Calculated properties

reaction MeCpH* → (MeCp)* + H* on Si-terminated PtSi(011) (axes b < a < c), MeCpH: 1-methylcyclopentadiene / RPBE//rev-vdW-DF2 / activation barrier from the adsorbed reactant 1.07 eV / energy of the transition state relative to the gas-phase reactant 0.06 eV